crystal & case & functional & remark & result \\
\hline
reaction Si3H8* → SiH3SiH2* + SiH3* on Si-terminated PtSi(011) (axes b < a < c) precovered with 6.3 Cl per nm² & surface cell area 1.58 nm² & harmonic transition-state theory on r2SCAN+rVV10//rev-vdW-DF2 & the same calculation in rev-vdW-DF2 missed its lab check on clean surfaces' barriers & log10 of the forward rate constant in s⁻¹ (200 °C) -9.5; log10 of the forward rate constant in s⁻¹ (300 °C) -5.9; log10 of the forward rate constant in s⁻¹ (400 °C) -3.3; log10 of the reaction probability per collision from the gas (300 °C, if the layer doesn't block it) -19.6 \\
reaction Hf(NH2)Cp2* → Hf(NH2)(Cp)* + (Cp)* on Hf/N-terminated HfN(100) & - & harmonic transition-state theory on optB88-vdW//rev-vdW-DF2 & the same calculation in rev-vdW-DF2 missed its lab check on barriers & log10 of the forward rate constant in s⁻¹ (200 °C) 11.9; log10 of the forward rate constant in s⁻¹ (300 °C) 12.1; log10 of the forward rate constant in s⁻¹ (400 °C) 12.2; log10 of the backward rate constant in s⁻¹ (300 °C, per site at unit coverages) 7.3 \\
reaction TiCpCl3* + SiI3* → TiCpCl2* + SiClI3* on Si-terminated C49-TiSi2(021) (axes a < c < b) & - & harmonic transition-state theory on rev-vdW-DF2 & this method missed its lab check on barriers; an adsorbed state has a lower form, perhaps behind a barrier; the surface itself rearranges; an adsorbate has partly split; only an estimate, as no saddle converged; further bonds break past the saddle & log10 of the forward rate constant in s⁻¹ (200 °C, per site at unit coverages) 6.0; log10 of the forward rate constant in s⁻¹ (300 °C, per site at unit coverages) 7.1; log10 of the forward rate constant in s⁻¹ (400 °C, per site at unit coverages) 7.8 \\
H-transfer step from adsorbed CoH(PF3)3 to the Co(0001) surface, CoH(PF3)3* → Co(PF3)3* + H* & - & harmonic transition-state theory on r2SCAN+rVV10//rev-vdW-DF2 & the same calculation in rev-vdW-DF2 missed its lab check on barriers & log10 of the forward rate constant in s⁻¹ (200 °C) 10.7; log10 of the forward rate constant in s⁻¹ (300 °C) 11.0; log10 of the forward rate constant in s⁻¹ (400 °C) 11.2 \\
surface reaction IrCl(CO)3_ads → Ir(CO)3_ads + Cl_ads on Ir(111) with 5.8 × 10¹⁴ cm⁻² of preadsorbed NH & surface cell area 1.03 nm² & harmonic transition-state theory on r2SCAN+rVV10//rev-vdW-DF2 & the same calculation in rev-vdW-DF2 missed its lab check on clean surfaces' barriers; a bond is so stretched that an adsorbate may be little more than its pieces; the layer rearranges into a higher form than its reference, and a lower one may exist; the saddle has no imaginary mode on a rigid slab; may be too fast, as any rise to the separated fragments isn't counted & log10 of the forward rate constant in s⁻¹ (200 °C) 8.6; log10 of the forward rate constant in s⁻¹ (300 °C) 9.3; log10 of the forward rate constant in s⁻¹ (400 °C) 9.8 \\
the reaction SiHCl3* → SiHCl2* + Cl* on Si-terminated NbSi2(10-12) precovered with 3.9 N(CH3)2 per nm² & 1.53 nm² cell & harmonic transition-state theory on rev-vdW-DF2 & this method missed its lab check on clean surfaces' barriers; the barrier may be too low, as DFT didn't follow the whole path & log10 of the forward rate constant in s⁻¹ (200 °C) -0.6; log10 of the forward rate constant in s⁻¹ (300 °C) 1.7; log10 of the forward rate constant in s⁻¹ (400 °C) 3.4; log10 of the reaction probability per collision from the gas (300 °C, if the layer doesn't block it) -11.1 \\
reaction TiCl4* + H* → TiCl3* + HCl* on Al-terminated γ-TiAl(110) precovered with 8.8 H per nm² & surface cell area 1.37 nm² & harmonic transition-state theory on rev-vdW-DF2 & this method missed its lab check on clean surfaces' barriers; the barrier may be too high, as the path starts above the reactants' lowest state; the layer rearranges into a higher form than its reference, and a lower one may exist; only an estimate, as no saddle converged; may be too fast, as any rise to the separated fragments isn't counted & log10 of the forward rate constant in s⁻¹ (200 °C, per site at unit coverages) -12.8; log10 of the forward rate constant in s⁻¹ (300 °C, per site at unit coverages) -8.1; log10 of the forward rate constant in s⁻¹ (400 °C, per site at unit coverages) -4.8 \\
the reaction SiHN(C(CH3)(NCH3))(CH3)* → SiN(C(CH3)(NCH3))(CH3)* + H* on Co/Si-terminated CoSi2(110) & - & harmonic transition-state theory on optB88-vdW//rev-vdW-DF2 & the same calculation in rev-vdW-DF2 missed its lab check on barriers & log10 of the forward rate constant in s⁻¹ (200 °C) 4.6; log10 of the forward rate constant in s⁻¹ (300 °C) 6.1; log10 of the forward rate constant in s⁻¹ (400 °C) 7.2; log10 of the backward rate constant in s⁻¹ (300 °C, per site at unit coverages) 3.2 \\
cyclo[C(O)CHCH2CHCHCHCHCH]_ads → cyclo[CCHCH2CHCHCHCHCH]_ads + O_ads at the rhodium (100) surface & - & harmonic transition-state theory on r2SCAN+rVV10//rev-vdW-DF2 & the same calculation in rev-vdW-DF2 missed its lab check on barriers & log10 of the forward rate constant in s⁻¹ (200 °C) -2.3; log10 of the forward rate constant in s⁻¹ (300 °C) 0.5; log10 of the forward rate constant in s⁻¹ (400 °C) 2.4; log10 of the backward rate constant in s⁻¹ (300 °C, per site at unit coverages) 2.6 \\
the reaction MoO(C6H6)* → MoO* + C6H6* on Mo(110) & - & harmonic transition-state theory on optB88-vdW//rev-vdW-DF2 & the same calculation in rev-vdW-DF2 missed its lab check on barriers; an adsorbate's ring lies on the surface, and has nearly left its metal; the saddle has no imaginary mode on a rigid slab & log10 of the forward rate constant in s⁻¹ (200 °C) 6.6; log10 of the forward rate constant in s⁻¹ (300 °C) 7.7; log10 of the forward rate constant in s⁻¹ (400 °C) 8.4 \\
reaction HF* + O* → OH* + F* on Al/Cu-terminated θ-CuAl2(101) & - & harmonic transition-state theory on RPBE//rev-vdW-DF2 & - & log10 of the forward rate constant in s⁻¹ (200 °C, per site at unit coverages) 10.4; log10 of the forward rate constant in s⁻¹ (300 °C, per site at unit coverages) 10.6; log10 of the forward rate constant in s⁻¹ (400 °C, per site at unit coverages) 10.7; log10 of the backward rate constant in s⁻¹ (300 °C, per site at unit coverages) 1.5 \\
reaction MoCl5* → MoCl4* + Cl* on Si-terminated Mo3Si(110) precovered with 7.4 Cl per nm² & surface cell area 1.35 nm² & harmonic transition-state theory on optB88-vdW//rev-vdW-DF2 & the same calculation in rev-vdW-DF2 missed its lab check on clean surfaces' barriers; the layer rearranges into a higher form than its reference, and a lower one may exist; may be too fast, as any rise to the separated fragments isn't counted & log10 of the forward rate constant in s⁻¹ (200 °C) -2.7; log10 of the forward rate constant in s⁻¹ (300 °C) -0.6; log10 of the forward rate constant in s⁻¹ (400 °C) 0.9; log10 of the reaction probability per collision from the gas (300 °C, if the layer doesn't block it) -9.7 \\
the reaction SiH2I2* → SiHI2* + H* on Mo/Si-terminated tetragonal MoSi2(110) & - & harmonic transition-state theory on RPBE//rev-vdW-DF2 & it probably has a faster way to split & log10 of the forward rate constant in s⁻¹ (200 °C) 7.0; log10 of the forward rate constant in s⁻¹ (300 °C) 8.1; log10 of the forward rate constant in s⁻¹ (400 °C) 8.8; log10 of the backward rate constant in s⁻¹ (300 °C, per site at unit coverages) 7.7; log10 of the reaction probability per collision from the gas (300 °C) 0.0 \\
reaction Al(Cp)* → Al* + (Cp)* on Al/Ru-terminated RuAl(110) & - & harmonic transition-state theory on optB88-vdW//rev-vdW-DF2 & the same calculation in rev-vdW-DF2 missed its lab check on barriers; an adsorbate's ring lies on the surface, and has nearly left its metal & log10 of the forward rate constant in s⁻¹ (200 °C) 10.8; log10 of the forward rate constant in s⁻¹ (300 °C) 11.3; log10 of the forward rate constant in s⁻¹ (400 °C) 11.7 \\
reaction Co(iPr-amd)2* → Co(CH3CH(CH3)NC(CH3)NC(CH3)CH3)(iPr-amd)* + H* on Co/Si-terminated CoSi(100) precovered with 10.2 H per nm² & 1.56 nm² cell, iPr-amd: N,N'-diisopropylacetamidinate & harmonic transition-state theory on r2SCAN+rVV10//rev-vdW-DF2 & the same calculation in rev-vdW-DF2 missed its lab check on clean surfaces' barriers; the energy of spin polarization is rev-vdW-DF2's; close to its periodic image, so may depend on the cell's size; the barrier may be far too high, as the path may not begin at the reactant's lowest pose; the slab's lower magnetic state isn't used; may be too fast, as any rise to the separated fragments isn't counted; may be bound too weakly, as this method favours another spin & log10 of the forward rate constant in s⁻¹ (200 °C) 4.1; log10 of the forward rate constant in s⁻¹ (300 °C) 5.6; log10 of the forward rate constant in s⁻¹ (400 °C) 6.7 \\
reaction Ni(CH2CHCH)(Cp)* → Ni(Cp)* + CH2CHCH* on Ni-terminated δ-Ni2Si(100) (axes b < a < c) & - & harmonic transition-state theory on RPBE//rev-vdW-DF2 & an adsorbate's ring lies on the surface, and has nearly left its metal & log10 of the forward rate constant in s⁻¹ (200 °C) 9.7; log10 of the forward rate constant in s⁻¹ (300 °C) 10.3; log10 of the forward rate constant in s⁻¹ (400 °C) 10.8 \\
Si3H8* → SiH3SiHSiH3* + H* over Si-terminated tetragonal WSi2(112) in the presence of 4.0 N(CH3)2 per nm² & surface cell area 1.24 nm² & harmonic transition-state theory on optB88-vdW//rev-vdW-DF2 & the same calculation in rev-vdW-DF2 missed its lab check on clean surfaces' barriers & log10 of the forward rate constant in s⁻¹ (200 °C) -1.6; log10 of the forward rate constant in s⁻¹ (300 °C) 0.6; log10 of the forward rate constant in s⁻¹ (400 °C) 2.1; log10 of the backward rate constant in s⁻¹ (300 °C, per site at unit coverages) 0.4; log10 of the reaction probability per collision from the gas (300 °C, if the layer doesn't block it) -11.2 \\
the reaction Ru(CH2CHCHCH2)(CO)3* + O* → Ru(CH2CHCHCH2)(CO)2* + CO2* on Ru(0001) & - & harmonic transition-state theory on RPBE//rev-vdW-DF2 & a ligand is bound by another atom than usual; the saddle is only one stage's, and another may be higher; DFT didn't follow the whole path & log10 of the forward rate constant in s⁻¹ (200 °C, per site at unit coverages) -8.4; log10 of the forward rate constant in s⁻¹ (300 °C, per site at unit coverages) -4.5; log10 of the forward rate constant in s⁻¹ (400 °C, per site at unit coverages) -1.8 \\
HCO* → CO* + H* step on a η2-CuAl(001) slab with Al/Cu termination, Miller indices referred to axes b < c < a & - & harmonic transition-state theory on rev-vdW-DF2 & this method missed its lab check on barriers & log10 of the forward rate constant in s⁻¹ (200 °C) 6.1; log10 of the forward rate constant in s⁻¹ (300 °C) 7.5; log10 of the forward rate constant in s⁻¹ (400 °C) 8.5; log10 of the backward rate constant in s⁻¹ (300 °C, per site at unit coverages) 11.5 \\
I-transfer step from adsorbed CH3I to the Pt(111) surface, CH3I* → CH3* + I* & - & harmonic transition-state theory on optB88-vdW//rev-vdW-DF2 & the same calculation in rev-vdW-DF2 missed its lab check on barriers & log10 of the forward rate constant in s⁻¹ (200 °C) 6.1; log10 of the forward rate constant in s⁻¹ (300 °C) 7.3; log10 of the forward rate constant in s⁻¹ (400 °C) 8.1; log10 of the backward rate constant in s⁻¹ (300 °C, per site at unit coverages) -3.1; log10 of the reaction probability per collision from the gas (300 °C) -0.1 \\
reaction Co(CO)2* → Co(CO)* + CO* on Al/Co-terminated CoAl(110) precovered with 5.5 AlCl per nm² & surface cell area 0.91 nm² & harmonic transition-state theory on optB88-vdW//rev-vdW-DF2 & the same calculation in rev-vdW-DF2 missed its lab check on clean surfaces' barriers; the layer rearranges into a higher form than its reference, and a lower one may exist; no saddle, as the path falls straight to the products & log10 of the forward rate constant in s⁻¹ (200 °C) 12.2; log10 of the forward rate constant in s⁻¹ (300 °C) 12.2; log10 of the forward rate constant in s⁻¹ (400 °C) 12.3 \\
reaction Ni(acac)2* → Ni(acac)* + acac* on Al/Ni-terminated NiAl(110) precovered with 1.8 CH3CH(CH2)CH3 per nm² & 1.64 nm² cell, acac: acetylacetonate & harmonic transition-state theory on optB88-vdW//rev-vdW-DF2 & the same calculation in rev-vdW-DF2 missed its lab check on clean surfaces' barriers; the barrier may be far too high, as the top wasn't joined to the reactant; no saddle, as the path falls straight to the products; may be too fast, as any rise to the separated fragments isn't counted & log10 of the forward rate constant in s⁻¹ (200 °C) 7.6; log10 of the forward rate constant in s⁻¹ (300 °C) 8.4; log10 of the forward rate constant in s⁻¹ (400 °C) 9.0; log10 of the reaction probability per collision from the gas (300 °C, if the layer doesn't block it) 0.0 \\
the reaction Al(CH3)2Cl* → Al(CH3)Cl* + CH3* on Al-terminated Al3Ta(110) precovered with 8.6 CH3O per nm² & 1.4 nm² cell & harmonic transition-state theory on rev-vdW-DF2 & this method missed its lab check on clean surfaces' barriers; an adsorbed state may be short-lived; the layer has a lower arrangement that the search missed; the surface itself rearranges; the layer rearranges into a higher form than its reference, and a lower one may exist; may be too fast, as any rise to the separated fragments isn't counted & log10 of the forward rate constant in s⁻¹ (200 °C) -8.0; log10 of the forward rate constant in s⁻¹ (300 °C) -4.8; log10 of the forward rate constant in s⁻¹ (400 °C) -2.6 \\
AlBrI2* dissociation to AlBrI* + I* on the (110) face of Al-terminated D0₂₃ (ZrAl3-type) ZrAl3 & - & harmonic transition-state theory on optB88-vdW//rev-vdW-DF2 & the same calculation in rev-vdW-DF2 missed its lab check on barriers; the saddle is mainly another motion than the bond's breaking & log10 of the forward rate constant in s⁻¹ (200 °C) 12.1; log10 of the forward rate constant in s⁻¹ (300 °C) 12.1; log10 of the forward rate constant in s⁻¹ (400 °C) 12.1; log10 of the backward rate constant in s⁻¹ (300 °C, per site at unit coverages) 10.4; log10 of the reaction probability per collision from the gas (300 °C) 0.0 \\